First-principles data

compound & space group & system & method & result & observed \\
\hline
NaLiBF5 & C2/c & - & vdW-DF-cx & calculated E$_{gap}$ 7.32 eV & - \\
ordered MgSe$_{0.5}$Te$_{0.5}$ & P3m1 & P = 1.5 GPa & PBEsol & cell volume per atom 28.6 Å³ per atom & - \\
Rb2PdSe2 & Immm & - & evGW0@r2SCAN & calculated E$_{gap}$ 2.57 eV & - \\
ε-W$_{2}$C & - & - & PBEsol & formation energy per atom -0.08 eV per atom & W2C (phase not stated): formation enthalpy -26 kJ/mol (298 K) \\
Mg$_{8}$Te$_{7}$O & P3m1 & - & PBEsol & effective mass of electrons 0.18 m0 & - \\
La$_{2}$Cu$_{2}$GeGa & P$\bar{6}$m2 & - & r2SCAN & cell volume per atom 22.4 Å³ per atom & - \\
Sr$_{2}$CaI$_{6}$ & P$\bar{6}$2m & - & LDA & cell volume per atom 33.5 Å³ per atom & - \\
ordered K$_{0.5}$Li$_{2.5}$Bi & P3m1 & - & r2SCAN+D3(BJ) & cell volume per atom 25.3 Å³ per atom & - \\
YTiCu & P4/nmm & fixed YScCu cell & rMS-RPBEl & D(E) averaged from about 0.2 eV below to about 0.2 eV above E$_{F}$ 0.835 states/eV per atom; spin polarization P close to the Fermi level 25.59 %; maximum site-projected spin moment 0.343 μB & - \\
ScIrGa$_{2}$ & Cmcm & - & r2SCAN+D3(BJ)-ATM & formation energy per atom -0.81 eV per atom & - \\
Zr2TiCu2In3 & Amm2 & - & HSE06 & total magnetic moment per atom 0.09 μ_B/atom & - \\
W$_{2}$CoRh & Pmm2 & - & r2SCAN & bulk resistivity at room temperature 16.5 uOhm cm & - \\
PbSn$_{4}$SeTe$_{4}$ & I4mm & (100) biaxial strain, ε = +3% & N12 & cell volume per atom 33.0 Å³ per atom & - \\
ZnCd$_{3}$S$_{2}$Te$_{2}$ & Cm & - & PET-MAD-S 1.6+D3(BJ) (machine-learned potential) & frequency of the lowest Γ-point optical mode (negative values denote imaginary frequencies) 30.81 cm-1 & - \\
LiMnBr4 & I-4 & - & PBEsol & frequency of the highest optical mode at Γ in the computed cell 343.3 cm-1; maximum site-projected spin moment 3.539 μB & - \\
Pb2HfTiO6 & Imm2 & - & RS-DDH+SOC & calculated min. direct gap 3.145 eV & - \\